Calculations on Fe on Ga's site next to interstitial N in wurtzite GaN [P63mc] (charge +1, spin 5/2, about C1 symmetry, nucleus: Ga with 4 N at 1.90 to 2.01 Å, 3.47 Å from the atom with the most spin) with HSE06 (remark: a state with opposed spins is lower; not HSE06's ground state; the isotropic part lacks core polarization) yield a ⁶⁹Ga isotropic hyperfine coupling of 20.4 MHz and an axial hyperfine coupling constant b of ⁶⁹Ga (with A∥ = a + 2b) of 4.56 MHz.